Calculated properties

| Compound | System | Theory | Remark | Result |
|---|---|---|---|---|
| Ga-Zn-O in the amorphous phase (Ga:Zn at. ratio 1:5) | Zn atom (bonded to 4 O; 2.93 Å from the defect) at interstitial H (charge -1; as a hydroxyl; nearest metals Zn at 2.3 Å, Zn at 2.4 Å, Zn at 2.5 Å, Ga at 2.5 Å and Zn at 2.7 Å) | r2SCAN | such values missed their lab check; a learned potential made the glass; metals trap two of the electrons, and in HSE06 such forms are almost never as stable as charge +1; includes a lasting rearrangement of the glass | ⁶⁷Zn C_Q 21.5 MHz; electric-field-gradient (EFG) asymmetry η 0.78 |
| amorphous In-Ga-Zn oxide (In:Ga:Zn = 5:1:6) | Zn atom (bonded to 4 O; to 5 O without the defect; 2.59 Å from the defect) at an O vacancy with one H 2.6 Å away (charge -1; as H on metal; the missing O was bonded to 2 In and 2 Zn; the metals nearest to the vacant site are In at 1.6 Å, In at 1.9 Å, Zn at 2.6 Å, Zn at 2.7 Å and Zn at 2.9 Å) | LAK on r2SCAN geometries | such values missed their lab check; a learned potential made the glass; it may ionize in a larger cell; metals trap two of the electrons, and in HSE06 such forms are almost never as stable as charge +1 | ⁶⁷Zn C_Q 31.9 MHz |
| amorphous In-Zn oxide (In:Zn = 1:3) | Zn atom (bonded to 4 O; 3.30 Å from the defect) at interstitial H (charge -1; as a hydroxyl; nearest metals Zn at 2.4 Å, Zn at 2.9 Å, In at 2.9 Å, Zn at 2.9 Å and In at 3.0 Å) | HSE06 on r2SCAN geometries | such values missed their lab check; a learned potential made the glass; it may ionize in a larger cell; metals trap two of the electrons, and in HSE06 such forms are almost never as stable as charge +1; includes a lasting rearrangement of the glass | ⁶⁷Zn C_Q 37.1 MHz |
| amorphous In-Ga-Zn oxide (In:Ga:Zn = 2:3:1) | Zn atom (bonded to 4 O at 1.90 to 2.14 Å), defect-free, quenched sample 5 | HSE06 on r2SCAN geometries | such values missed their lab check; a learned potential made the glass | ⁶⁷Zn C_Q -34.2 MHz |
| In-Zn-O in the amorphous phase (In:Zn at. ratio 1:1) | Zn atom (bonded to 5 O; to 4 O without the defect; 3.45 Å from the defect) at an O vacancy with one H 4.6 Å away (charge -1; as H on metal; the missing O was bonded to 3 In and 1 Zn; the metals nearest to the vacant site are In at 1.7 Å, In at 2.3 Å, In at 2.5 Å, In at 2.5 Å and Zn at 3.5 Å) | LAK on r2SCAN geometries | such values missed their lab check; a learned potential made the glass; it may ionize in a larger cell; metals trap two of the electrons, and in HSE06 such forms are almost never as stable as charge +1 | ⁶⁷Zn C_Q -8.7 MHz |
| In-Zn-O in the amorphous phase (In:Zn at. ratio 1:5) | Zn atom (bonded to 5 O; 2.33 Å from the defect) at interstitial H (charge +1; as a hydroxyl; nearest metals Zn at 2.2 Å, Zn at 2.3 Å, Zn at 2.5 Å, Zn at 2.8 Å and Zn at 2.9 Å) | HSE06 on r2SCAN geometries | such values missed their lab check; a learned potential made the glass | ⁶⁷Zn C_Q 22.2 MHz |
| non-crystalline In–Ga–Zn oxide with [In]:[Ga]:[Zn] = 3:2:1 | Zn atom (neighbours O at 1.97, 1.99 and 2.00 Å; H at 1.71 Å; nearest metal Ga at 3.06 Å; 1.71 Å from the defect) at interstitial H (charge -1; as H on metal; nearest metals Zn at 1.7 Å, In at 1.8 Å, In at 2.6 Å, In at 3.3 Å and Ga at 3.7 Å) | HSE06 on r2SCAN geometries | such values missed their lab check; a learned potential made the glass; usually not the lowest form at this charge; the sign means little, as η is near 1 | ⁶⁷Zn C_Q -9.8 MHz; electric-field-gradient (EFG) asymmetry η 0.88 |
| amorphous In-Zn oxide (In:Zn = 2:1) | Zn atom (bonded to 4 O at 1.94 to 2.08 Å), defect-free, quenched sample 4 | r2SCAN | such values missed their lab check; a learned potential made the glass; the sign means little, as η is near 1 | ⁶⁷Zn C_Q 18.1 MHz; electric-field-gradient (EFG) asymmetry η 0.97 |
| non-crystalline In–Ga–Zn oxide with [In]:[Ga]:[Zn] = 1:4:1 | Zn atom (bonded to 4 O; 3.71 Å from the defect) at an O vacancy holding one H (charge +1; as H on metal; the missing O was bonded to 2 Ga and 1 Zn; nearest metals Ga at 1.9 Å, Ga at 1.9 Å, Zn at 2.3 Å, Zn at 3.6 Å and Zn at 3.7 Å) | LAK on r2SCAN geometries | such values missed their lab check; a learned potential made the glass; the sign means little, as η is near 1 | ⁶⁷Zn C_Q -17.6 MHz |
| amorphous InGaZnO4 (cooled at 3 K/ps) | Zn atom (bonded to 4 O at 1.93 to 2.01 Å), defect-free, quenched sample 6 | HSE06 on r2SCAN geometries | such values missed their lab check; a learned potential made the glass | ⁶⁷Zn C_Q 13.2 MHz |
| Ga-Zn-O in the amorphous phase (Ga:Zn at. ratio 1:2) | Zn atom (with a share of the trapped electrons; neighbours O at 1.95, 1.96 and 2.07 Å; nearest metal Zn at 2.45 Å; 1.98 Å from the defect) at an O vacancy holding one H (charge -1; as H on metal; the missing O was bonded to 1 Ga and 3 Zn; nearest metals Zn at 1.7 Å, Ga at 1.9 Å, Zn at 1.9 Å, Zn at 2.0 Å and Zn at 3.5 Å) | r2SCAN | such values missed their lab check; a learned potential made the glass; it may ionize in a larger cell; metals trap two of the electrons, and in HSE06 such forms are almost never as stable as charge +1 | ⁶⁷Zn C_Q 17.9 MHz; electric-field-gradient (EFG) asymmetry η 0.41 |
| Ga-Zn-O in the amorphous phase (Ga:Zn at. ratio 5:1) | Zn atom (neighbours O at 1.95, 1.96 and 1.97 Å; H at 1.70 Å; nearest metal Ga at 2.96 Å; 1.7 Å from the defect) at interstitial H (charge -1; as H on metal; nearest metals Zn at 1.7 Å, Ga at 1.7 Å, Ga at 2.6 Å, Ga at 2.6 Å and Ga at 3.3 Å) | r2SCAN | such values missed their lab check; a learned potential made the glass; usually not the lowest form at this charge | ⁶⁷Zn C_Q 25.7 MHz; electric-field-gradient (EFG) asymmetry η 0.38 |
| non-crystalline In–Ga–Zn oxide with [In]:[Ga]:[Zn] = 5:1:3 | Zn atom (bonded to 4 O at 1.93 to 2.03 Å), defect-free, quenched sample 6 | HSE06 on r2SCAN geometries | such values missed their lab check; a learned potential made the glass | ⁶⁷Zn C_Q -14.1 MHz |
| amorphous Ga-Zn oxide (Ga:Zn = 1:1) | Zn atom (bonded to 4 O; to 5 O without the defect; 3.42 Å from the defect) at interstitial H (charge -1; as H on metal; nearest metals Zn at 1.7 Å, Zn at 1.7 Å, Ga at 2.6 Å, Ga at 3.0 Å and Zn at 3.4 Å) | LAK on r2SCAN geometries | such values missed their lab check; a learned potential made the glass; the structure isn't a minimum in HSE06; usually not the lowest form at this charge | ⁶⁷Zn C_Q 26.2 MHz |
| non-crystalline In–Ga–Zn oxide with [In]:[Ga]:[Zn] = 2:1:3 | Zn atom (bonded to 5 O at 2.03 to 2.19 Å), defect-free, quenched sample 6 | r2SCAN | such values missed their lab check; a learned potential made the glass | ⁶⁷Zn C_Q 16.5 MHz; electric-field-gradient (EFG) asymmetry η 0.65 |
| non-crystalline In–Ga–Zn oxide with [In]:[Ga]:[Zn] = 1:1:2 | Zn atom (bonded to 4 O; 3.77 Å from the defect) at an O vacancy (charge +2; the missing O was bonded to 1 Ga and 2 Zn; nearest metals Zn at 2.4 Å, Zn at 2.5 Å, Ga at 3.0 Å, Zn at 3.1 Å and Ga at 3.3 Å) | r2SCAN | such values missed their lab check; a learned potential made the glass | ⁶⁷Zn C_Q -23.9 MHz; electric-field-gradient (EFG) asymmetry η 0.80 |
| In-Zn-O in the amorphous phase (In:Zn at. ratio 1:2) | Zn atom (bonded to 4 O; 3.17 Å from the defect) at interstitial H (charge -1; as H on metal; nearest metals Zn at 1.9 Å, In at 1.9 Å, Zn at 1.9 Å, Zn at 3.2 Å and Zn at 3.2 Å) | HSE06 on r2SCAN geometries | such values missed their lab check; a learned potential made the glass; usually not the lowest form at this charge; includes a lasting rearrangement of the glass | ⁶⁷Zn C_Q 19.6 MHz |
| non-crystalline In–Ga–Zn oxide with [In]:[Ga]:[Zn] = 1:2:1 | Zn atom (bonded to 5 O; 3.78 Å from the defect) at an O vacancy holding one H (charge +1; as H on metal; the missing O was bonded to 1 In and 2 Ga; nearest metals Ga at 1.9 Å, In at 2.1 Å, Ga at 2.4 Å, Zn at 2.8 Å and In at 3.6 Å) | LAK on r2SCAN geometries | such values missed their lab check; a learned potential made the glass; the sign means little, as η is near 1 | ⁶⁷Zn C_Q -10.4 MHz |
| non-crystalline In–Ga–Zn oxide with [In]:[Ga]:[Zn] = 1:1:4 | Zn atom (bonded to 4 O at 1.95 to 2.02 Å), defect-free, quenched sample 5 | HSE06 on r2SCAN geometries | such values missed their lab check; a learned potential made the glass | ⁶⁷Zn C_Q -8.7 MHz |
| non-crystalline In–Ga–Zn oxide with [In]:[Ga]:[Zn] = 1:3:6 | Zn atom (bonded to 5 O; to 4 O without the defect; 2.75 Å from the defect) at interstitial H (charge -1; as a hydroxyl; nearest metals Zn at 2.6 Å, Zn at 2.6 Å, Zn at 2.6 Å, Ga at 2.7 Å and Zn at 2.7 Å) | HSE06 on r2SCAN geometries | such values missed their lab check; a learned potential made the glass; metals trap two of the electrons, and in HSE06 such forms are almost never as stable as charge +1; includes a lasting rearrangement of the glass | ⁶⁷Zn C_Q 21.6 MHz |
| Ga-Zn-O in the amorphous phase (Ga:Zn at. ratio 2:1) | Zn atom (bonded to 4 O at 1.94 to 2.10 Å), defect-free, quenched sample 6 | HSE06 on r2SCAN geometries | such values missed their lab check; a learned potential made the glass | ⁶⁷Zn C_Q 21.2 MHz |
| amorphous In-Ga-Zn oxide (In:Ga:Zn = 10:1:1) | Zn atom (bonded to 4 O; 3.63 Å from the defect) at an O vacancy (charge 0; the missing O was bonded to 3 In; nearest metals In at 2.1 Å, In at 2.2 Å, In at 2.8 Å, In at 3.6 Å and In at 3.6 Å) | r2SCAN | such values missed their lab check; a learned potential made the glass; it may ionize in a larger cell; includes a lasting rearrangement of the glass | ⁶⁷Zn C_Q 26.3 MHz; electric-field-gradient (EFG) asymmetry η 0.51 |